Fe2 Ni3 Pt2 (No. 139) by DFT (r2SCAN) (remark: doubtful: it includes the strain energy of another functional's geometry) → formation enthalpy -0.09 eV/atom
Al4 Co1 Ir2 Ni1 (No. 123), Ag at the Ni position, substitution level 1/4 by DFT-LDA → average DOS within approximately ±0.4 eV of the Fermi level 0.432 states/eV per atom, net spin magnetic moment per cell 0.003 μ_B, largest single-site spin moment (m_max) 0.005 μ_B